Calculated properties

Q: What does r2SCAN-L give for SnPb5SeTe3S2 [Pm, no. 6] (remark: doubtful: it includes the strain energy of another functional's geometry)?
A: The ΔH_f is -0.52 eV/atom.

Q: What does HSE give for NbGa [I41/amd, no. 141] (remark: doubtful: it includes the strain energy of another functional's geometry)?
A: The ΔH_f is -0.42 eV/atom.

Q: What does r2SCAN+rVV10 give for VCr3 [Cmcm]?
A: The ΔH_f is 0.11 eV/atom.

Q: What does MACE-MPA-0 (machine-learned potential) give for Ta2Mn3Ni [P63/mmc]?
A: The ΔH_f is -0.28 eV/atom.

Q: What does r²SCAN give for Y2SnTe4 [C2/m, no. 12]?
A: The ΔH_f is -1.25 eV/atom.

Task: estimate the MACE-MPA-0 (machine-learned potential) result for TaRh2 [Cmcm, no. 63].
Answer: ΔH_f -0.53 eV/atom

Task: estimate the GGA-PBEsol result for SrPbScBiO6 [R3].
Answer: ΔH_f -2.12 eV/atom

Q: What does r²SCAN give for Rh4Co5 [I4/mmm, no. 139] (remark: doubtful: it includes the strain energy of another functional's geometry)?
A: The ΔH_f is 0.03 eV/atom.